Computed values

[r2SCAN+rVV10] monoclinic CdBe2Te3 (Cc): volume = 25.9 A^3/atom
[DFT-r2SCAN] tetragonal LiCuO (I4/mmm): crystallographic density Dx = 4.26 g/cc, cohesive energy Ec = 4.07 eV/atom
[DFT-r2SCAN] hexagonal Mg3AlO2 (P63/mmc), spin-orbit: if heavy: minimum over directions of the phonon-limited resistivity ρ at 300 K (r2SCAN, with SOC correction if any) = 5.91 μΩ-cm, maximum-to-minimum directional resistivity ratio from r2SCAN with any spin-orbit coupling correction = 70.71, electrical resistivity due to phonon scattering at 77 K in the Ziman approximation, using r2SCAN with any correction for spin-orbit interaction = 0.86 μΩ-cm, phonon-limited TCR at 300 K (r2SCAN, including any SOC correction) = 0.399 % per K, Drude relaxation time at 300 K (r2SCAN, with any spin-orbit correction) = 16.1 fs, r²SCAN intraband plasma frequency with spin-orbit coupling correction, if any = 5.87 eV
[DFT-r2SCAN] triclinic NaMoO2 (01-1) surface (P-1): surface energy per unit area = 1.29 J m-2